{"compound": "amorphous InGaZnO_x (In/Ga/Zn molar ratio 2/1/1)", "system": "O atom (bonded to 1 In, 1 Ga and 1 Zn; 3.11 Å from the defect) at an O vacancy holding one H (charge +1; as H on metal; the missing O was bonded to 3 In and 1 Zn; nearest metals In at 1.9 Å, In at 2.2 Å, In at 2.3 Å, Ga at 3.5 Å and Zn at 3.5 Å)", "method": "LAK on r²SCAN geometries", "remark": "such values missed their lab check; a learned potential made the glass; includes a lasting rearrangement of the glass", "quadrupole coupling C_Q of ¹⁷O [MHz]": 4.76}
{"compound": "amorphous InGaZnO_x (In/Ga/Zn molar ratio 2/2/1)", "system": "O atom (bonded to 3 In; 2.62 Å from the defect) at interstitial H (charge -1; as H on metal; nearest metals In at 1.8 Å, In at 1.9 Å, Ga at 2.7 Å, Ga at 3.2 Å and In at 3.4 Å)", "method": "HSE06 on r²SCAN geometries", "remark": "such values missed their lab check; a learned potential made the glass; usually not the lowest form at this charge", "quadrupole coupling C_Q of ¹⁷O [MHz]": 5.54}
{"compound": "amorphous Ga-Zn oxide (Ga:Zn = 2:1)", "system": "O atom (bonded to 2 Ga and 1 Zn; 2.45 Å from the defect) at an O vacancy holding one H (charge -1; as H on metal; the missing O was bonded to 2 Ga and 2 Zn; nearest metals Ga at 1.1 Å, Ga at 1.7 Å, Zn at 2.5 Å, Ga at 3.2 Å and Zn at 3.4 Å)", "method": "r2SCAN", "remark": "such values missed their lab check; a learned potential made the glass; metals trap two of the electrons, and in HSE06 such forms are almost never as stable as charge +1; includes a lasting rearrangement of the glass", "quadrupole coupling C_Q of ¹⁷O [MHz]": 4.96, "field-gradient asymmetry η": 0.41}
{"compound": "amorphous In-Ga oxide (In:Ga = 3:1)", "system": "O atom (bonded to 3 In and 1 Ga; 3.06 Å from the defect) at an O vacancy (charge 0; the missing O was bonded to 3 In; nearest metals In at 1.8 Å, In at 2.2 Å, In at 2.3 Å, In at 2.8 Å and Ga at 3.8 Å)", "method": "LAK on r²SCAN geometries", "remark": "such values missed their lab check; a learned potential made the glass", "quadrupole coupling C_Q of ¹⁷O [MHz]": -2.81}
{"compound": "amorphous In-Ga-Zn oxide (In:Ga:Zn = 1:3:6)", "system": "O atom (bonded to 2 Ga and 1 Zn; 3.00 Å from the defect) at an O vacancy (charge 0; the missing O was bonded to 1 Ga and 3 Zn; nearest metals Zn at 2.1 Å, Zn at 2.1 Å, Zn at 2.5 Å, Ga at 2.6 Å and Ga at 3.1 Å)", "method": "r2SCAN", "remark": "such values missed their lab check; a learned potential made the glass", "quadrupole coupling C_Q of ¹⁷O [MHz]": 5.20, "field-gradient asymmetry η": 0.21}
{"compound": "amorphous InGaZnO4 with a low mass density of 5.53 g cm⁻³", "system": "O atom (bonded to 2 In and 1 Zn; 3.02 Å from the defect) at an O vacancy (charge 0; the missing O was bonded to 2 In and 1 Ga; nearest metals In at 1.5 Å, In at 2.0 Å, Ga at 2.9 Å, Ga at 3.2 Å and In at 3.2 Å)", "method": "HSE06 on r²SCAN geometries", "remark": "such values missed their lab check; a learned potential made the glass", "quadrupole coupling C_Q of ¹⁷O [MHz]": 5.43}
{"compound": "amorphous InGaZnO_x (In/Ga/Zn molar ratio 1/4/1)", "system": "O atom (bonded to 2 Ga and 1 Zn at 1.84 to 1.95 Å), non-defective cell, melt-quench realization 1", "method": "r²SCAN with semicore states", "remark": "such values missed their lab check; a learned potential made the glass", "quadrupole coupling C_Q of ¹⁷O [MHz]": 4.44}
{"compound": "amorphous In-Ga-Zn oxide (In:Ga:Zn = 3:1:2)", "system": "O atom (bonded to 1 In and 3 Zn at 1.95 to 2.39 Å), defect-free, quenched sample 1", "method": "LAK on r²SCAN geometries", "remark": "such values missed their lab check; a learned potential made the glass; the sign means little, as η is near 1", "quadrupole coupling C_Q of ¹⁷O [MHz]": -2.86}
{"compound": "amorphous gallium zinc oxide with an atomic Ga:Zn ratio of 5:1", "system": "O atom (bonded to 3 Ga; 2.73 Å from the defect) at interstitial H (charge +1; as a hydroxyl; nearest metals Ga at 2.3 Å, Ga at 2.4 Å, Ga at 2.5 Å, Ga at 2.5 Å and Ga at 3.1 Å)", "method": "HSE06 on r²SCAN geometries", "remark": "such values missed their lab check; a learned potential made the glass", "quadrupole coupling C_Q of ¹⁷O [MHz]": 6.38}
{"compound": "amorphous In-Ga-Zn oxide (In:Ga:Zn = 2:1:2)", "system": "O atom (bonded to 1 In and 3 Zn; 3.68 Å from the defect) at interstitial H (charge +1; as a hydroxyl; nearest metals Ga at 2.3 Å, Ga at 2.3 Å, Zn at 2.7 Å, In at 2.8 Å and Zn at 3.0 Å)", "method": "r2SCAN", "remark": "such values missed their lab check; a learned potential made the glass; the sign means little, as η is near 1", "quadrupole coupling C_Q of ¹⁷O [MHz]": 2.55, "field-gradient asymmetry η": 0.98}
{"compound": "amorphous indium zinc oxide with an atomic In:Zn ratio of 5:1", "system": "O atom (bonded to 4 In; 3.16 Å from the defect) at interstitial H (charge +1; as a hydroxyl; nearest metals In at 2.5 Å, In at 2.6 Å, In at 2.7 Å, In at 2.9 Å and In at 3.0 Å)", "method": "LAK on r²SCAN geometries", "remark": "such values missed their lab check; a learned potential made the glass; the sign means little, as η is near 1", "quadrupole coupling C_Q of ¹⁷O [MHz]": 3.17}
{"compound": "amorphous In-Ga oxide (In:Ga = 1:1)", "system": "O atom (bonded to 2 In and 2 Ga; to 2 In and 1 Ga without the defect; 2.58 Å from the defect) at interstitial H (charge -1; as H on metal; nearest metals In at 1.9 Å, In at 2.0 Å, Ga at 2.6 Å, In at 2.9 Å and Ga at 3.4 Å)", "method": "r2SCAN", "remark": "such values missed their lab check; a learned potential made the glass; usually not the lowest form at this charge; includes a lasting rearrangement of the glass", "quadrupole coupling C_Q of ¹⁷O [MHz]": -2.87, "field-gradient asymmetry η": 0.89}
{"compound": "amorphous InGaZnO_x (In/Ga/Zn molar ratio 4/1/1)", "system": "O atom (bonded to 4 In at 2.15 to 2.19 Å), non-defective cell, melt-quench realization 4", "method": "r²SCAN with semicore states", "remark": "such values missed their lab check; a learned potential made the glass", "quadrupole coupling C_Q of ¹⁷O [MHz]": 1.33}
{"compound": "amorphous indium gallium oxide with an atomic In:Ga ratio of 2:1", "system": "O atom (bonded to 2 In and 2 Ga at 1.89 to 2.47 Å), non-defective cell, melt-quench realization 1", "method": "r²SCAN with semicore states", "remark": "such values missed their lab check; a learned potential made the glass; the sign means little, as η is near 1", "quadrupole coupling C_Q of ¹⁷O [MHz]": -2.33}
{"compound": "amorphous InGaZnO_x (In/Ga/Zn molar ratio 3/1/1)", "system": "O atom (bonded to 2 In and 1 Ga; 3.35 Å from the defect) at an O vacancy (charge +2; the missing O was bonded to 3 In; nearest metals In at 2.6 Å, In at 2.6 Å, In at 2.7 Å, In at 3.1 Å and In at 3.5 Å)", "method": "HSE06 on r²SCAN geometries", "remark": "such values missed their lab check; a learned potential made the glass", "quadrupole coupling C_Q of ¹⁷O [MHz]": 5.77}
{"compound": "amorphous indium zinc oxide with an atomic In:Zn ratio of 1:3", "system": "O atom (bonded to 2 In and 2 Zn at 1.98 to 2.29 Å), non-defective cell, melt-quench realization 4", "method": "r2SCAN", "remark": "such values missed their lab check; a learned potential made the glass", "quadrupole coupling C_Q of ¹⁷O [MHz]": 3.01, "field-gradient asymmetry η": 0.39}